Calculated properties

- ordered Hf0.25Ti0.75O2 (space group P-1, triclinic), fluorine atom occupying an oxygen lattice site, Wyckoff 2i, at 0.42 0.63 0.65 in direct coordinates: r²SCAN with HSE06 band edges (remark: further charges may be stable) donor level (1+/0) above Ev 3.42 eV, donor level (1+/0) below Ec 0.64 eV
- Na2PtH6 (space group Fm-3m, cubic), neodymium atom occupying a sodium lattice site: r²SCAN with HSE06 band edges (remark: 4f levels left out) double donor level (2+/1+) above Ev 3.38 eV, double donor level (2+/1+) below Ec 1.23 eV, donor level (1+/0) above Ev 4.11 eV, donor level (1+/0) below Ec 0.49 eV
- PrBO3 (space group Pnma), Mg on Pr's site: hybrid DFT (HSE06) (remark: 4f levels left out) transition level (1+/1-) above Ev 0.99 eV, transition level (1+/1-) below Ec 5.35 eV
- monoclinic ZrO2 (space group P21/c), Sr on Zr's site next to Y on Zr's site: DFT (r2SCAN) (remark: the host may rearrange around Sr_Zr–Y_Zr(-1)) transition level (1-/3-) above Ev 0.90 eV
- o-hafnia (space group Pca21, orthorhombic), tantalum atom occupying a hafnium lattice site: hybrid DFT (HSE06) (remark: some electrons of Ta_Hf(-4) may be the host's own; some electrons of Ta_Hf(-5) may be the host's own; Ta_Hf(-5) may not be converged) transition level (4-/5-) above Ev 5.72 eV, transition level (4-/5-) below Ec 0.37 eV
- PdSe (space group P42/mbc), Ho on Pd's site, site 8g at 0.11 0.61 0.25: hybrid DFT (HSE06) (remark: further charges may be stable; 4f levels left out) donor level (1+/0) above Ev 0.91 eV, donor level (1+/0) below Ec 0.01 eV
- silicon, platinum–zinc defect pair (Pt_Si–Zn_Si): hybrid DFT (HSE06) (remark: at or just beyond a band edge in HSE06) double acceptor level (1-/2-) above Ev 1.21 eV, double acceptor level (1-/2-) below Ec -0.07 eV
- Al2Si2O7 (space group C2/m, monoclinic), aluminum-on-silicon antisite: r²SCAN with HSE06 band edges (remark: The perfect crystal gains by a distortion that a defect or a carrier set off in another calculation, so it is probably unstable at 0 K, and these numbers are for the undistorted form) acceptor level (0/1-) above Ev 1.98 eV, acceptor level (0/1-) below Ec 5.32 eV
- Ga4SnO7 (space group Pmn21), In on Sn's site: r²SCAN with HSE06 band edges donor level (1+/0) above Ev 1.23 eV, donor level (1+/0) below Ec 2.67 eV, acceptor level (0/1-) above Ev 2.16 eV, acceptor level (0/1-) below Ec 1.74 eV
- bixbyite indium(III) oxide (space group Ia-3, cubic), vacancy–hydrogen defect pair (V_In–H_i): hybrid DFT (HSE06) (remark: the host may rearrange around v_In–H_i(+2); the host may rearrange around v_In–H_i(+1)) double donor level (2+/1+) above Ev 0.55 eV, double donor level (2+/1+) below Ec 2.05 eV
- magnesium germanium phosphide (space group I-42d, tetragonal), phosphorus vacancy: r²SCAN with HSE06 band edges (remark: further charges may be stable) transition level (3+/1+) above Ev 0.04 eV, transition level (3+/1+) below Ec 2.06 eV, donor level (1+/0) above Ev 0.73 eV, donor level (1+/0) below Ec 1.38 eV, acceptor level (0/1-) above Ev 1.09 eV, acceptor level (0/1-) below Ec 1.02 eV
- witherite (BaCO3) (space group Pnma), F on O's site, site 8d at 0.08 0.04 0.82: r²SCAN with HSE06 band edges donor level (1+/0) above Ev 3.37 eV, donor level (1+/0) below Ec 2.90 eV, acceptor level (0/1-) above Ev 3.69 eV, acceptor level (0/1-) below Ec 2.58 eV
- ordered TiRhSb0.5As0.5 (space group Pm, monoclinic), interstitial hydrogen: r²SCAN with HSE06 band edges transition level (1+/1-) above Ev 0.93 eV, transition level (1+/1-) below Ec 0.57 eV
- bixbyite scandia, silicon–hydrogen defect pair (Si_Sc–H_i): PBE0 transition level (2+/0) above Ev 4.11 eV, transition level (0/2-) above Ev 5.84 eV
- hexagonal La2O3 (space group P-3m1), Al on La's site next to interstitial H: hybrid DFT (HSE06) transition level (1+/1-) above Ev 3.61 eV, transition level (1+/1-) below Ec 1.69 eV
- Li3TlTiS4 (space group P-43m, cubic), fluorine atom occupying a sulfur lattice site: r²SCAN+rVV10 with HSE06 band edges donor level (1+/0) above Ev 2.66 eV, donor level (1+/0) below Ec 0.94 eV, acceptor level (0/1-) above Ev 3.48 eV, acceptor level (0/1-) below Ec 0.12 eV
- gallium arsenide, sulfur–hydrogen defect pair (S_As–H_i): DFT (r2SCAN) transition level (2+/0) above Ev 0.12 eV
- LiSi2N3 (space group Cmc21, orthorhombic), interstitial hydrogen: r²SCAN with HSE06 band edges transition level (1+/1-) above Ev 3.85 eV, transition level (1+/1-) below Ec 2.65 eV
- ZnPdF6 (space group R-3), Zn vacancy: hybrid DFT (HSE06) (remark: further charges may be stable) acceptor level (0/1-) above Ev 0.91 eV, acceptor level (0/1-) below Ec 2.96 eV, double acceptor level (1-/2-) above Ev 1.39 eV, double acceptor level (1-/2-) below Ec 2.47 eV
- Cd4Te3S (space group Pmm2), F on S's site: DD-RSH-CAM transition level (1+/1-) above Ev 1.40 eV, transition level (1+/1-) below Ec 0.30 eV
- ordered CuAlTe0.5S1.5 (space group C2, monoclinic), magnesium atom occupying an aluminum lattice site: r²SCAN with HSE06 band edges acceptor level (0/1-) above Ev 0.11 eV, acceptor level (0/1-) below Ec 2.27 eV
- calcium azide (space group Fddd, orthorhombic), carbon atom occupying a nitrogen lattice site, 16g site at (0.12, 0.12, 0.5): r²SCAN with HSE06 band edges (remark: further charges may be stable) acceptor level (0/1-) above Ev 2.38 eV, acceptor level (0/1-) below Ec 2.39 eV
- CsNaTiO3 (space group Cmcm), Cs on Na's site: hybrid DFT (HSE06) donor level (1+/0) above Ev 0.59 eV, donor level (1+/0) below Ec 4.57 eV
- CuGa2AsSe2 (space group I-4m2, tetragonal), selenium-on-arsenic antisite: hybrid DFT (HSE06) donor level (1+/0) above Ev 0.89 eV, donor level (1+/0) below Ec 0.00 eV
- alpha-germanium telluride, nitrogen atom occupying a tellurium lattice site: r²SCAN+rVV10 with HSE06 band edges acceptor level (0/1-) above Ev 0.00 eV, acceptor level (0/1-) below Ec 0.72 eV
- beta-gallium(III) oxide (space group C2/m, monoclinic), chlorine–fluorine defect pair (Cl_O–F_O): DFT (r2SCAN) (remark: the host may rearrange around Cl_O–F_O(0); at or just beyond a band edge in HSE06) transition level (2+/0) above Ev 3.38 eV
- MgTe2O5 (space group Pbcn), interstitial Te: hybrid DFT (HSE06) (remark: further charges may be stable) transition level (2-/4-) above Ev 2.57 eV, transition level (2-/4-) below Ec 0.80 eV
- W2MoSe2S4 (space group P-6m2, hexagonal), fluorine atom occupying a sulfur lattice site, Wyck. 2h, x/a = 1/3, y/b = 2/3, z/c = 0.41: hybrid DFT (HSE06) donor level (1+/0) above Ev 0.46 eV, donor level (1+/0) below Ec 1.02 eV
- ordered ZnSiAs1.5P0.5 (space group C2, monoclinic), aluminum atom occupying a zinc lattice site: r²SCAN with HSE06 band edges donor level (1+/0) above Ev 1.76 eV, donor level (1+/0) below Ec 0.03 eV
- Fr3Lu(PO4)2 (space group P-3m1, trigonal), oxygen self-interstitial: hybrid DFT (HSE06) donor level (1+/0) above Ev 1.10 eV, donor level (1+/0) below Ec 4.98 eV, acceptor level (0/1-) above Ev 3.46 eV, acceptor level (0/1-) below Ec 2.62 eV, double acceptor level (1-/2-) above Ev 4.55 eV, double acceptor level (1-/2-) below Ec 1.53 eV
- cubic antiperovskite Na3OCl, chlorine vacancy: r²SCAN with HSE06 band edges donor level (1+/0) above Ev 2.83 eV, donor level (1+/0) below Ec 0.75 eV, acceptor level (0/1-) above Ev 3.46 eV, acceptor level (0/1-) below Ec 0.12 eV
- Sr2ZnTiS5 (space group Cmc21), Ti vacancy: r²SCAN with HSE06 band edges (remark: further charges may be stable; By its imaginary polar vibration the perfect crystal would distort at 0 K, and these numbers are for the undistorted form) transition level (2+/0) above Ev 0.55 eV, transition level (2+/0) below Ec 0.73 eV, transition level (0/2-) above Ev 0.69 eV, transition level (0/2-) below Ec 0.58 eV, transition level (2-/4-) above Ev 0.97 eV, transition level (2-/4-) below Ec 0.31 eV